- InGaP2 in P3m1, (11-20) surface, 8.0 Å film: PBEsol+D3 ionization potential 5.4 eV
- pyrite-type ZnSe2 in Pa-3, (110) surface, 9.0 Å film: WC calculated direct band gap 0.884 eV
- wurtzite silicon carbide, (11-20) slab, H-passivated thin film, t = 4.6 Å: BLYP+D3 calculated direct band gap 3.986 eV [measured: bulk SiC (cubic, F-43m): smallest direct gap 6.0 eV (300 K)]
- triclinic SnGeSi2O8 in P1, No. 1: SevenNet-l3i5 (machine-learned potential) incompressibility 22 GPa
- monoclinic NaLiGe2Si2N6 in Cm, No. 8: GGA-PBE electron band mass 0.36 m₀
- orthorhombic PtCuAsS2 in Cmc21, No. 36, Ni incorporated on the Pt sublattice, sublattice concentration 1/6: GGA-PBEsol ΔE_sub 0.6 eV
- monoclinic MnCoSb6 in C2/m, No. 12: r2SCAN meta-GGA density of states N(E) averaged over approximately E_F ± 0.4 eV 0.337 states/eV per atom, near-E_F spin polarization -73.88 %, maximum atom-resolved spin moment 2.588 Bohr magnetons
- GeSb2SeTe3, I incorporated on the Te sublattice (next to 3 Ge) in a sheet, sublattice concentration 1/12: GGA-PBEsol unit-cell parameter a 4.170 Å, vertical height h between the lowest and highest atoms 10.60 Å, average nearest-neighbor distance at the 3-coordinate dopant site 2.971 Å, per-atom area change ΔA/A_0 1.629 %